First-principles data

Q: What does MS2 give for IrAl5 in No. 123?
A: The average DOS within approximately ±0.2 eV of the Fermi level is 0.318 states/eV per atom.

Task: estimate the GGA-PBEsol result for TiNb2Ge in Cmcm.
Answer: average DOS within approximately ±0.2 eV of the Fermi level 0.758 states/eV per atom, shear modulus (VRH average) 55.02 GPa, Hill Young's modulus E_H 148.9 GPa, ν_VRH 0.353, polycrystalline longitudinal sound velocity 5.568 km/s and transverse acoustic velocity v_T in polycrystalline form 2.654 km/s

Task: estimate the GGA-PBEsol result for Hf6CSb in No. 148.
Answer: average DOS within approximately ±0.2 eV of the Fermi level 0.524 states/eV per atom

Q: What does rSCAN give for Fe3NiN4 in No. 215?
A: The average DOS within approximately ±0.2 eV of the Fermi level is 0.590 states/eV per atom.

Task: estimate the DFT-LDA result for NbRu3 in I4/mmm (-3.6% uniaxial strain along [001]).
Answer: average DOS within approximately ±0.2 eV of the Fermi level 1.110 states/eV per atom, ⟨v_F⟩ 4.291 10⁵ m/s, total energy per atom referenced to zero strain 16.03 meV/atom and tension-positive uniaxial stress -9.399 GPa

Task: estimate the GGA-PBEsol result for NiAg2In3 in P3m1.
Answer: average DOS within approximately ±0.2 eV of the Fermi level 0.403 states/eV per atom

Task: estimate the GGA-PBEsol result for Pt7Co in No. 225 (on the lattice of Ru7Co).
Answer: average DOS within approximately ±0.2 eV of the Fermi level 1.269 states/eV per atom, spin polarization ratio near the Fermi energy -22.73 % and largest atomic spin magnetic moment 1.935 μ_B

Q: What does r2SCAN+SOC give for TiAg in No. 221?
A: The average DOS within approximately ±0.2 eV of the Fermi level is 0.739 states/eV per atom, the largest atomic spin magnetic moment is 0.911 μ_B and the maximum magnitude of the site-projected orbital moment is 0.005 μ_B.